First-principles data

| formula | symmetry | case | functional | remark | result |
|---|---|---|---|---|---|
| monoclinic Cl2PSbSr4 | P2/m | - | HSE06 | - | volume 32.8 Å³/atom |
| Sn2InSbSe5 | P21 | Al substituting for Sn (2-fold site), 1 in 8 | HSE06 | - | theoretical widest gap near the Fermi level 1.190 eV; theoretical gap between filled and empty levels 0.000 eV |
| half-Heusler GePtTi | F-43m | - | HSE06 | - | theoretical widest gap near the Fermi level 1.641 eV; theoretical gap between filled and empty levels 1.641 eV |
| monoclinic thallium aluminum iodide TlAlI4 | P2_1/c | neutral vacancy on the iodine sublattice (V(I)) (site 4 of 4), 24-atom simulation cell | DD-r²SCANH | - | theoretical widest gap near the Fermi level 2.801 eV; theoretical gap between filled and empty levels 2.801 eV; net spin moment of the cell 1 μB; largest spin moment on one atom 0.178 μB |
| tetragonal calcium scandium palladium germanide Ca2ScPd4Ge3 | P-4m2 | - | HSE06 | - | elastic constant C33 138.6 GPa; elastic constant C44 29.41 GPa; Poisson's ratio (Hill average) 0.362 |
| Mg2CdZn2Se5 | R3m | - | HSE06 | - | theoretical band gap 2.15 eV |
| nickel platinum fluoride Ni2PtF8 | - | (001)-oriented film, about 8 Å thick, orientation given in the ordered crystal's axes, with hydrogen in place of the outermost fluorine | r2SCAN | - | largest spin moment on one atom 1.772 μB |
| hexagonal strontium ruthenium germanide SrRuGe3(11-20) | P6_3/mmc | 6.1 Å thick layer | HSE12 | doubtful: it includes the strain energy of another functional's geometry | surface energy 0.78 J/m2 |
| orthorhombic Pd-Au compound Pd4Au3(010) | Immm | 3.9 Å thick layer | r2SCAN | - | work function 5.18 eV |
| orthorhombic rubidium gold bromide Rb4AuBr3 | Cmmm | neutral vacancy on the bromine sublattice (V(Br)) (site 2 of 2), 32-atom simulation cell | AM05 | - | net spin moment of the cell 1 μB; largest spin moment on one atom 0.108 μB |
| rhombohedral CuGePSe | R3m | - | PBEsol | - | volume 20.1 Å³/atom |
| rhombohedral tantalum niobium carbide TaNb2C2 | R-3m | vanadium on the niobium site, substitution level 1/14 | HSE06 | - | density of states within about 0.4 eV of the Fermi level 0.319 states/eV per atom |
| tetragonal Br4Cl2Cs2Po(101) | I4/mmm | 18.8 Å thick layer | HSE06 | - | mean distance to the nearest neighbour 2.936 Å; distance between the film's outermost nuclei 16.13 Å; shortest distance between two atoms 2.597 Å |
| W3Mo3Pt2 | P-4m2 | - | PBEsol | - | density of states within about 0.4 eV of the Fermi level 0.802 states/eV per atom |
| orthorhombic W-Mo-Rh-Co compound WMoRhCo5 | Amm2 | - | r2SCAN | - | density of states within about 0.4 eV of the Fermi level 0.636 states/eV per atom; spin polarisation near the Fermi level 3.04 %; largest spin moment on one atom 0.953 μB |
| RhF3 | Fd-3m | Br substituting for F, 1 in 24 | MS-PBEl | doubtful: it includes the strain energy of another functional's geometry | substitution energy 1.71 eV |
| tetragonal hafnium platinum aluminum antimonide Hf2Pt2AlSb | I-42d | - | MACE-MPA-0+D3(BJ) (machine-learned potential) | - | lowest optical phonon at the zone centre (negative if imaginary) 89.14 cm⁻¹ |
| hexagonal cadmium copper silicide Cd2Cu3Si | P6_3/mmc | - | r2SCAN | - | volume 14.6 Å³/atom |
| tetragonal Cu2S4SiSr(100) | I-42m | 9.2 Å thick layer | PBEsol | - | ionization potential 4.90 eV |
| hexagonal manganese silicide Mn5Si3 | P6_3/mcm | antimony on the silicon site (Sb(Si)), 16.7% Sb doping | PBEsol | - | lattice constant c 4.763 Å; mean distance from the doped site to its 11 nearest neighbours 2.642 Å; change in volume per atom 13.88 % |
| cubic Hf-Co-Ni compound HfCoNi4 | F-43m | neutral vacancy on the cobalt sublattice (V(Co)), 24-atom supercell, elemental reference states | PBEsol | - | formation energy 1.30 eV |
| tetragonal At2Cs2ORb2 | I4/mmm | - | PBEsol | - | lowest optical phonon at the zone centre (negative if imaginary) 27.32 cm⁻¹ |
| Mg3Y3IrAgCu | P3 | neutral Ag-on-Mg antisite, 27-atom cell, from the pure elements | r²SCAN+SOC | doubtful: it includes the strain energy of another functional's geometry | formation energy 0.01 eV |
| trigonal La-Zn-In compound La3ZnIn2(10-10) | P-3m1 | 9.4 Å thick layer | r2SCAN | - | work function 3.13 eV |